r²SCAN run on NiCaSi (No. 129) finished: volume = 18.4 Å³/atom